We ran TM on Ga2AlSb3(10-10) (P6_3mc) (11.2 Å thick film) and found that its electron affinity is 4.04 eV.
When a neutral Rb-site vacancy in RbKAuSb (P2_1/m) (supercell size: 32 atoms) is calculated with r²SCAN+D4 (remark: doubtful: the result may have an error that comes from the set-up or the analysis), the largest spin moment on one atom is 0.078 μB.
We ran PBEsol+DMFT on Ta2VFe (P4/mmm) and found that its largest lasting moment of a d shell in the paramagnet is 0.355 μB and its largest instantaneous moment of a d shell is 1.848 μB.
When S substituting for B in BaIrRhB2 (I-4m2) (1 in 10) is calculated with r²SCAN, the lattice constant a is 3.917 Å, the lattice constant c is 11.57 Å, the mean distance from the doped site to its 4 nearest neighbours is 2.343 Å and the change in volume per atom is 0.723 %.
We ran r²SCAN on Rb2SrSn2Se4 (C2/m) and found that its volume is 33.4 Å³/atom.
When CoPt2(110) (I4/mmm) (9.6 Å thick film) is calculated with HSE06, the calculated band gap is 0.00 eV.
When HfIrCuAl(110) (F-43m) (11.0 Å thick film) is calculated with r²SCAN+SOC, the surface energy is 1.81 J/m2.
We ran PET-MAD-S 1.6 (machine-learned potential) on a neutral Au interstitial in Ba2Au6Ge3 (P31m) (33 atoms per supercell, pure elements as reference) and found that its formation energy is 0.03 eV.
When a neutral H interstitial in Hf4C3S (R-3m) (32-atom cell, from the pure elements) is calculated with r²SCAN+D3(BJ), the formation energy is 1.24 eV.
When a neutral Ge-site vacancy (site 1 of 9) in Ge9Si5 (Cm) (supercell size: 42 atoms) is calculated with r²SCAN+rVV10 (remark: doubtful: the moment doesn't fit the electron count, so bands are partly filled on this k-mesh), the net spin moment of the cell is 1.104 μB and the largest spin moment on one atom is 0.153 μB.
We ran r²SCAN on Ti2AlC MAX phase (P6_3/mmc) and found that its lattice constant a is 3.055 Å and its lattice constant c is 13.72 Å. When Ti2AlC (P63/mmc) is measured, a = 3.058, c = 13.649 Å (polycrystal).
When a neutral Au-site vacancy (site 3 of 3) in Sr2Au3Ag (Cm) (24 atoms per supercell, pure elements as reference) is calculated with PET-OMat-S (machine-learned potential), the formation energy is 1.17 eV.
When a sheet of WSnS2Se2 (Cm) (1 layer) is calculated with HSE06 (remark: doubtful: it includes the strain energy of another functional's geometry), the formation energy is -0.22 eV/atom.
When a Tl atom occupying an Al lattice site in Nb3Al2C (P4_132) (on 1 of 8 sublattice sites) is calculated with WC (remark: doubtful: it includes the strain energy of another functional's geometry), the substitution energy is 1.40 eV.
We ran PBEsol on VMo3Ga2C2(11-20) (P3m1) (4.5 Å thick film) and found that its surface energy is 2.62 J/m2.
When a neutral S vacancy (site 3 of 5) in Pb10S9Se (C2/m) (40-atom cell, from the pure elements) is calculated with PET-OMAD-S (machine-learned potential), the formation energy is 2.19 eV.